1. ZrTiCoPd (P4mm): PET-OMat-S (machine-learned potential) formation energy -0.48 eV per atom
2. Sc2S2BrI (Pmm2), sheet, 1 layer: SevenNet-0 (machine-learned potential) (remark: doubtful: it includes the strain energy of another functional's geometry) formation energy -1.84 eV per atom
3. BaYLiSe₃ (P2₁/m): PBEsol formation energy -1.84 eV per atom
4. Sc2Co3In (P63/mmc): PET-OMat-S (machine-learned potential) formation energy -0.25 eV per atom
5. ordered Cu₂Sn₀.₅Si₀.₅S₃ (Cm): rSCAN (remark: doubtful: it includes the strain energy of another functional's geometry) formation energy -0.49 eV per atom
6. CeY₃Rh₄P₄ (C2): PET-OMat-S (machine-learned potential) formation energy -1.27 eV per atom
7. CoPt₂Ni₄ (C2/m): r2SCAN (remark: doubtful: it includes the strain energy of another functional's geometry) formation energy -0.04 eV per atom
8. YAlCO (P6₃mc): MACE-MPA-0 (machine-learned potential) formation energy -1.73 eV per atom
9. HfRhPdSn (F-43m): PET-OMAD-S (machine-learned potential) formation energy -0.75 eV per atom
10. Sb2SeTe2 (P-1): LDA (remark: doubtful: it includes the strain energy of another functional's geometry) formation energy -0.14 eV per atom
11. Sn₅CdTe₅Se (Cm): PBEsol formation energy -0.29 eV per atom
12. åkermanite-type Sr₂CuSi₂O₇: HSE06 formation energy -2.71 eV per atom
13. La2YIn3SeS5 (Cm): SevenNet-l3i5 (machine-learned potential) formation energy -1.40 eV per atom
14. TiRuRhZn (P4mm): PBEsol formation energy -0.57 eV per atom
15. V₂CuGa (P2₁/m): r2SCAN+rVV10 formation energy -0.13 eV per atom
16. La2NiGaSi2 (Imm2): HSE06 (remark: doubtful: it includes the strain energy of another functional's geometry) formation energy -0.81 eV per atom